Simulation summary

Q: What does HSE06 on r²SCAN geometries give for a Zn atom (bonded to 4 O; 3.76 Å from the defect) at an O vacancy (charge 0; the missing O was bonded to 1 Ga and 2 Zn; nearest metals Ga at 1.4 Å, Zn at 1.6 Å, Zn at 2.2 Å, Ga at 3.1 Å and Ga at 3.5 Å) in amorphous Ga-Zn oxide (Ga:Zn = 1:1) (remark: such values missed their lab check; a learned potential made the glass)?
A: The quadrupole coupling C_Q of ⁶⁷Zn is 24.1 MHz.

Q: What does PBEsol on r²SCAN+rVV10 geometries give for rs-MgO (16-f.u. supercell, 6 Mg replaced with Be) (stress-free P1 cell, most stable ordering found, pseudocubic frame with a ≤ b ≤ c) (remark: this method missed its lab check; the rock-salt cell is probably only metastable; the rock-salt cell is far from its ideal form)?
A: The optical permittivity along a is 3.06, the optical permittivity along b is 3.04 and the optical permittivity along c is 3.10.

Q: What does ωB97M-V//ωB97X-D3(BJ) give for the gas-phase dissociation W(NtBu)⁻ → W⁻ + NtBu (remark: not checked against measurements)?
A: The dissociation energy at 0 K is 4.88 eV.

Q: What does DFT (r2SCAN) give for B migration by the interstitial mechanism in TaN in P-6m2 (at rest B takes a site of N and pushes that atom out, at the highest saddle for diffusion in three dimensions, B next to 1 N and 2 Ta) (remark: rough, from a coarse k-mesh)?
A: The relaxation volume is 11.2 Å³.